Computed values

TiRh3 [Pm-3m], (111) surface by RPBE -> nitrogen adsorption energy calculated with the RPBE functional -0.43 eV, oxygen adsorption energy calculated with the RPBE functional -0.41 eV, RPBE adsorption energy of N relative to that of O -0.02 eV
orthorhombic CaLa<sub>3</sub>Co<sub>4</sub>Al<sub>8</sub>(010) slab [Cmcm] by RPBE -> nitrogen adsorption energy calculated with the RPBE functional -0.95 eV